DFT results

| formula | symmetry | system | theory | magnetic moment of Fe in the lowest-energy state [μB] |
|---|---|---|---|---|
| TaSi2 | P6222 | Fe migration by the vacancy mechanism, on Ta's site, paired with a vacancy of Ta | RPBE on r2SCAN geometries | 0 |